DFT results

ZnSnN2 (Pna21, #33), at the lattice parameters of ZnGeN2 by HSE06@PBE → computed smallest direct gap 1.942 eV